Simulation summary

formula	symmetry	system	functional	remark	result
In2B5P2Sb5	Cm, #8	-	DFT (PBEsol)	-	electronic density of states near the Fermi level (within about 0.4 eV) 0.210 states/eV per atom
ordered Ta0.5Nb0.5C	R-3m, #166	[0001] axis strained by +2.25%, remaining dimensions unchanged	DFT (PBEsol)	without LO-TO splitting	ω_max(Γ) 648 cm⁻¹
In3AuSn	Cm	+2.4% biaxial strain in the (001) plane, other dimensions held	PET-MAD-S 1.6 (machine-learned potential)	-	E(ε) − E(0) 8.584 meV atom⁻¹; mean in-plane stress σ∥ (positive = tensile) 2.176 GPa
Bi2SbAsSe3Te3	-	2D form	r²SCAN+SOC	-	electron effective mass 0.18 m₀